Simulation summary

- Al1 Co1 Hf1 Ru1 in F-43m, substitutional Sn impurity at the Al site, substitution level 1/8: LDA (remark: doubtful: it includes the strain energy of another functional's geometry) substitution energy 0.9 eV
- ZnGa2O4 spinel, substitutional Ni impurity at the Zn site, substitution level 1/4: r2SCAN+rVV10 (remark: doubtful: the run may have ended in a false, metastable or unconverged electronic or spin state) substitution energy 2.3 eV
- 1T-TaS2 in P-3m1, substitutional Sb impurity at the Ta site, substitution level 1/9: PET-OMat-S (machine-learned potential) (remark: doubtful: it includes the strain energy of another functional's geometry) substitution energy 3.0 eV
- Cd1 I2 in P-3m1, substitutional Te impurity at the I site (site 2 of 5), substitution level 1/30: rVV10 substitution energy 2.1 eV
- Cd1 Se2 Te2 Zn3 in Amm2, substitutional Bi impurity at the Te site (next to 2 Cd and 2 Zn), substitution level 1/8: PBEsol substitution energy 1.9 eV
- Cu2 Mg1 O3 in Pmmn, substitutional P impurity at the Mg site, substitution level 1/8: r2SCAN substitution energy 3.1 eV
- K1 Li2 Lu1 Sb2 in P-3m1, substitutional Na impurity at the Li site, substitution level 1/18: HSE06 substitution energy 0.6 eV
- Pt3Al in P4/mbm, Sc substituting for Pt (site 3 of 3), 1 in 24: PET-OMAD-S (machine-learned potential) (remark: doubtful: a label or description may not fit the structure that was computed) substitution energy -1.9 eV